{"compound": "Ni-Al compound NiAl", "space_group": "Pm-3m", "system": "Na in solid solution, chemical-potential range limited by precipitation of the pure elements or by vacancies forming spontaneously, without other compounds as competing phases", "method": "PBEsol on r2SCAN geometries", "remark": "the same calculation in r2SCAN missed its lab check; this route is in doubt", "activation energy for Ni-vacancy-mediated diffusion at equilibrium under Ni-rich conditions, referenced to the most stable site [eV]": 5.41, "activation energy for Al-vacancy-mediated diffusion at equilibrium under Ni-rich conditions, referenced to the most stable site [eV]": 2.80, "activation energy for Ni-vacancy-mediated diffusion at equilibrium under Al-rich conditions, referenced to the most stable site [eV]": 2.63, "activation energy for Al-vacancy-mediated diffusion at equilibrium under Al-rich conditions, referenced to the most stable site [eV]": 4.48}
{"compound": "zinc-blende GeSi", "system": "silicon-site yttrium (Y_Si), ordered model, q = +1, Y relaxed off-site", "method": "HSE06 (partly with r2SCAN force constants) + T-matrix", "remark": "not checked against measurements; rough, as its electronic state depends on the k-points; the real, disordered material conducts heat much less well", "resonant frequency of phonon–defect scattering [THz]": 1.3}
{"compound": "gas-phase dissociative ionization e⁻ + TaF5(NHMe2) → TaF5 + HNMe2⁺ + 2 e⁻", "method": "ωB97M-V//ωB97X-D3(BJ)", "remark": "not checked against measurements", "0 K thermochemical limit for the reaction [eV]": 9.73}
{"compound": "non-crystalline In–Ga–Zn oxide with [In]:[Ga]:[Zn] = 5:1:3", "system": "O atom (of a hydroxyl; neighbours In at 2.18 Å (which has 6 O), In at 2.19 Å (6 O), In at 2.27 Å (5 O); H at 0.984 Å; 0.98 Å from the defect) at interstitial H (charge +1; as a hydroxyl; nearest metals In at 2.3 Å, In at 2.5 Å, In at 2.6 Å, Ga at 2.6 Å and In at 3.2 Å)", "method": "r2SCAN with half a core hole", "remark": "such values missed their lab check; a learned potential made the glass", "change in oxygen K-edge X-ray absorption onset energy from that of the same atom without the defect [eV]": 2.41, "defect-induced shift of the same atom's O K-edge absorption centroid [eV]": 1.43}
{"compound": "Zr-doped t-HfO2 (P42/nmc) at 50% of cation sites, with dopants filling successive neighbouring cation planes perpendicular to the polar-phase b axis", "system": "no external stress, supercell composition Hf16Zr16O64", "method": "r2SCAN+rVV10", "remark": "not checked against measurements", "orientationally averaged ε_∞": 4.94}
{"compound": "amorphous WO3 with 4.1 OH per nm² (a model of tungsten's native oxide)", "system": "reaction [C2H3O2]* + MoO2Cl2 → Cl* + [C2H3O2]MoO2Cl at a full inhibitor layer of acetic acid (bound by AcOH + OH* → C2H3O2* + H2O; 3.4 per nm²), less one molecule per cell,, 1.46 nm² cell, gas at 10 Pa", "method": "transition-state theory on ωB97M-V//r2SCAN+rVV10", "remark": "not checked against measurements; from a constrained structure, not a true saddle; one patch of a glass that a learned potential made; with estimated vibrations", "log10 of the net rate per site in s⁻¹ at 250 °C, ignoring competing reactions": -12.1, "log10 of the net rate per site in s⁻¹ at 400 °C, ignoring competing reactions": -9.5, "log10 of the net rate per site in s⁻¹ at 550 °C, ignoring competing reactions": -7.8}
{"compound": "the reaction CH3C(C)CH3* → CH3C(C)CH2* + H* on Mo/N-terminated β-Mo2N(001)", "method": "r2SCAN+rVV10//rev-vdW-DF2", "remark": "the same calculation in rev-vdW-DF2 missed its lab check", "energy barrier for the surface reaction from the adsorbed initial state [eV]": 0.74}
{"compound": "scission of chemisorbed CH2C(CH)CH into adsorbed CH2C(C)CH and adsorbed H on CsCl-type RuSi(110) with Ru/Si termination", "method": "RPBE//rev-vdW-DF2", "energy barrier for the surface reaction from the adsorbed initial state [eV]": 0.62}
{"compound": "gas-phase dissociative attachment (e + SiH3(OAc) → OAc + SiH3⁻)", "method": "PBE0-D3(BJ)//ωB97X-D3(BJ)", "remark": "not checked against measurements", "0 K thermochemical limit for the reaction [eV]": 3.24}
{"compound": "Ru(0001) + 4.0 F nm⁻² (terrace)", "system": "etch step *RuF4 + *F → RuF5(g) (the Ru is an adatom, and takes F from the terrace), surface area of 1.01 nm² per cell", "method": "r2SCAN+rVV10", "remark": "its electronic state is in doubt", "ZPE correction to the activation energy (from the start of the reaction path) [eV]": -0.01}
{"compound": "Ruddlesden-Popper Sr4Hf3O10", "system": "stress-free, space group P21/c, the ideal Ruddlesden-Popper cell's axes a ≤ b", "method": "r2SCAN+rVV10", "remark": "not checked against measurements; the Ruddlesden-Popper cell can't hold tilts that may lower it", "average inter-octahedral bond angle at the shared anions [degrees]": 159.0, "max(abs(α − 90°), abs(β − 90°), abs(γ − 90°)) [degrees]": 0.2}
{"compound": "Li–Te pair (neutral atoms, isolated)", "system": "best candidate found for the electronic ground state", "method": "scalar-relativistic r2SCAN", "HOMO level at 0.8 Å separation [eV]": -5.13, "HOMO level at 0.9 Å separation [eV]": -4.94, "HOMO level at 1 Å separation [eV]": -4.80, "HOMO level at 1.1 Å separation [eV]": -4.75, "HOMO level at 1.2 Å separation [eV]": -4.82, "HOMO level at 1.3 Å separation [eV]": -5.07}
{"compound": "elementary step CCN* + * → CN* + C* on Ir(111)", "method": "rev-vdW-DF2", "remark": "this method missed its lab check", "energy barrier for the surface reaction from the adsorbed initial state [eV]": 1.22}
{"compound": "the aqueous oxidation of the Si-Si bond of Si(OSiH3)(SiH3)(OH)-SiH3 (a cluster model of silicon with oxygen) by HO2⁻", "system": "3 further explicit waters, etchant at 1 mol/L, multistep oxidation", "method": "ωB97M-V/C-PCM//B3LYP-D4", "remark": "this method missed its lab check; the change with temperature is unreliable", "log10(k_Eyring/s⁻¹) per bond at 80 °C with 1 mol/L etchant": 8.5}
{"compound": "clean C54-TiSi2(001) slab", "system": "N atom (in C8H24N4Ta; bonded to 2 C and Ta; N-C 1.44 to 1.45 Å, N-Ta 2.03 Å) of reacted Ta(NMe2)5 (split into C8H24N4Ta (on Si and Ti) and C2H6N (on Ti)), coverage = 0.64/nm2", "method": "r2SCAN+rVV10", "remark": "the thin slab distorts; the surface is metastable, as it has a lower form; other products may be lower", "height above the topmost non-hydrogen atom of the adsorbate-free surface [Å]": 3.8}
{"compound": "Cl–Pb pair (neutral atoms, isolated)", "system": "lowest electronic state found, relative to the separated-atom limit", "method": "scalar-relativistic ωB97M-V", "remark": "not checked against measurements", "pair potential V(r) at r = 0.7 Å [eV]": 677.9, "pair potential V(r) at r = 0.8 Å [eV]": 411.7, "pair potential V(r) at r = 0.9 Å [eV]": 258.0}